Computed values

GeSi15C16 (Pm, No. 6), (010) facet
functional: HSE06, as a correction to r²SCAN+rVV10
HSE06-calculated ionization energy (IE): 6.21 eV
E_vac − E_C (HSE06): 3.22 eV

GeSi2O6 (C2/c, No. 15), (11-1) facet, against: GaAs
functional: HSE06, as a correction to r²SCAN+rVV10
HSE06-calculated ionization energy (IE): 9.50 eV
E_vac − E_C (HSE06): 2.94 eV

Mg11CdZn12O24 (Pm, No. 6), (10-1) facet
functional: HSE06, as a correction to r²SCAN+rVV10
remark: about 0.6 eV less on a face of like energy
HSE06-calculated ionization energy (IE): 7.42 eV
E_vac − E_C (HSE06): 3.80 eV

NaNbMo2S6 (P-3, No. 147), (0001) facet, against: TiO2
functional: HSE06, with the vacuum from r²SCAN+rVV10
HSE06-calculated ionization energy (IE): 5.87 eV
E_vac − E_C (HSE06): 4.84 eV

Li2BaBi4O12 (C2/m), (001) surface
functional: HSE06, as a correction to r²SCAN+rVV10
HSE06-calculated ionization energy (IE): 8.19 eV
EA (HSE06, most stable surface): 5.52 eV

Ti3(BO3)4 (R-3, No. 148), (0001) facet
functional: HSE06, as a correction to r²SCAN+rVV10
HSE06-calculated ionization energy (IE): 9.08 eV
EA (HSE06, most stable surface): 5.32 eV

Cd4TeSe3 (P-43m), (110) surface
functional: HSE06, as a correction to r²SCAN+rVV10
HSE06-calculated ionization energy (IE): 6.07 eV
EA (HSE06, most stable surface): 4.61 eV

LiNbMoO6 (P-421m, No. 113), (110) facet
functional: HSE06, with the vacuum from r²SCAN+rVV10
HSE06-calculated ionization energy (IE): 8.37 eV
E_vac − E_C (HSE06): 4.88 eV

Ba4Cu2MgScO5Te2F (P4/nmm, No. 129), (001) facet
functional: HSE06, as a correction to r²SCAN+rVV10
HSE06-calculated ionization energy (IE): 1.69 eV
EA (HSE06, most stable surface): -0.41 eV

Ba2Sr2Cu2MgScO5TeSeF (P4/nmm, No. 129), (001) facet
functional: HSE06, as a correction to r²SCAN+rVV10
HSE06-calculated ionization energy (IE): 2.37 eV
EA (HSE06, most stable surface): -0.14 eV

ThIBr3 (C2/m, No. 12), (001) facet
functional: HSE06, as a correction to r²SCAN+rVV10
remark: the crystal distorts in a learned potential
HSE06-calculated ionization energy (IE): 7.29 eV
E_vac − E_C (HSE06): 3.67 eV

Cs2KNa4SbTe2 (I4/mmm, No. 139), (100) facet, atoms: as cut
functional: HSE06, as a correction to r²SCAN+rVV10
HSE06-calculated ionization energy (IE): 3.71 eV
E_vac − E_C (HSE06): 1.71 eV

Sm2MgHfO6 (P21/c, No. 14), (111) facet, against: GaAs
functional: HSE06, as a correction to r²SCAN
remark: 4f levels left out
HSE06-calculated ionization energy (IE): 7.61 eV
E_vac − E_C (HSE06): 1.39 eV

Ag2SnTe2S (Cmc21), (100) surface
functional: HSE06, as a correction to r²SCAN+rVV10
HSE06-calculated ionization energy (IE): 5.32 eV
E_vac − E_C (HSE06): 4.74 eV

Li2TeO4 (Pbcn, No. 60), (110) facet
functional: HSE06, as a correction to r²SCAN+rVV10
HSE06-calculated ionization energy (IE): 8.24 eV
EA (HSE06, most stable surface): 4.00 eV

BiTiRuO6 (P312, No. 149), (0001) facet
functional: HSE06, as a correction to r²SCAN+rVV10
HSE06-calculated ionization energy (IE): 5.12 eV
E_vac − E_C (HSE06): 3.77 eV